DFT results

* In2GaAl2As5 [I-4m2, tetragonal]: PBEsol ΔH_f -0.3 eV per atom
* Ba2ZnSn [Imm2]: LDA (remark: doubtful: it includes the strain energy of another functional's geometry) ΔH_f -0.4 eV per atom
* gallium niobate [P1, triclinic], P1 order with 62% unlike pairs: PBEsol (remark: doubtful: it relaxed to a cell whose proportions differ from the given one's by over 8%) ΔH_f -2.4 eV per atom
* Zr2PtS6 [P-3m1]: revTPSS (remark: doubtful: it includes the strain energy of another functional's geometry) ΔH_f -1.2 eV per atom